Computed values

r2SCAN ΔSCF predicts that a Zn atom (with a share of the trapped electrons; neighbours O at 1.96 and 2.02 Å; H at 1.84 Å; nearest metal Ga at 2.46 Å; 1.58 Å from the defect) at an O vacancy holding one H (charge -1; as H on metal; the missing O was bonded to 1 In, 2 Ga and 1 Zn; nearest metals Zn at 1.6 Å, Ga at 2.0 Å, Ga at 2.1 Å, In at 2.5 Å and Ga at 2.9 Å) in amorphous In-Ga-Zn-O (In:Ga:Zn = 2:3:1) (remark: not checked against measurements; a learned potential made the glass; it may ionize in a larger cell; metals trap two of the electrons, and in HSE06 such forms are almost never as stable as charge +1; without the cell's charged background, about 0.2 eV higher per unit of positive charge) has a Zn 2p core-level binding energy shift relative to the Zn average in the defect-free film of 0.25 eV.
r2SCAN ΔSCF predicts that a Zn atom (with a share of the trapped electrons; neighbours O at 1.92, 2.05 and 2.29 Å; nearest metal Ga at 2.33 Å; 4.18 Å from the defect) at interstitial H (charge -1; as a hydroxyl; nearest metals Zn at 2.4 Å, Zn at 2.4 Å, Zn at 2.5 Å, Zn at 2.6 Å and Ga at 2.7 Å) in amorphous gallium-zinc oxide (1:1 Ga:Zn) (remark: not checked against measurements; a learned potential made the glass; metals trap two of the electrons; includes a lasting rearrangement of the glass; without the cell's charged background, about 0.2 eV higher per unit of positive charge) has a Zn 2p core-level binding energy shift relative to the Zn average in the defect-free film of -0.09 eV.
HSE06 ΔSCF on r2SCAN geometries predicts that a Zn atom (with a share of the trapped electrons; neighbours O at 1.90, 2.03 and 2.09 Å; nearest metal Zn at 2.43 Å; 2.95 Å from the defect) at interstitial H (charge -1; as a hydroxyl; nearest metals Zn at 2.5 Å, Zn at 2.5 Å, In at 2.7 Å, In at 2.9 Å and Zn at 3.0 Å) in amorphous indium-zinc oxide (1:2 In:Zn) (remark: not checked against measurements; a learned potential made the glass; it may ionize in a larger cell; metals trap two of the electrons, and in HSE06 such forms are almost never as stable as charge +1; includes a lasting rearrangement of the glass; without the cell's charged background, about 0.2 eV higher per unit of positive charge) has a Zn 2p core-level binding energy shift relative to the Zn average in the defect-free film of -0.06 eV.
r2SCAN ΔSCF gives the complex formed by interstitial Ga and a Zn atom occupying a Ga lattice site in β-Ga2O3 (charge +2, on the Ga site with 4 O at 1.84 to 1.87 Å, atom: Zn with 4 O at 1.85 to 2.00 Å and 1 Ga at 2.45 Å, part of the defect) (remark: such values missed their lab check, which had only other elements) a Zn 2p XPS chemical shift vs. Zn on the Ga site (q = -1) of 2.34 eV, an initial-state Zn 2p binding-energy shift with respect to the Zn_Ga defect with charge -1 of 2.94 eV and a final-state component of the Zn 2p CLS (vs. Zn_Ga with q = -1) of -0.60 eV.